Simulation summary

HISS gives a Ge dangling bond with mixed back-bonding (two Si, one Ge) near SiO2-covered relaxed Si0.75Ge0.25(001) (0.9 Å into the Si0.75Ge0.25 from interface 1, total charge 0, reaction: Ge• + HF → Ge-F + H) (remark: one path at one site in one model; not checked against measurements) a ΔE_rxn (separated reactants → separated products) of 1.02 eV.
HISS gives a Ga dangling bond back-bonded to three As atoms near the HfO2/GaAs(110) interface (1.0 Å into the GaAs from interface 2, the lower (110) face of GaAs against HfO2, total charge 0, reaction: Ga• + HF → Ga-F + H) (remark: one path at one site in one model; not checked against measurements) a ΔE_rxn (separated reactants → separated products) of 0.43 eV.
hybrid DFT (HSE06) predicts that the •Si≡N3 defect near the interface of Si3N4 on polar-face Al0.25Ga0.75N (1.0 Å into the amorphous Si3N4 from interface 2, the N face, (000-1), of Al0.25Ga0.75N against Si3N4, total charge 0, reaction: Si• + HCl → Si-Cl + H) (remark: one path at one site in one model; the dangling bond's spin starts on another atom; not checked against measurements) has a ΔE_rxn (separated reactants → separated products) of 0.82 eV.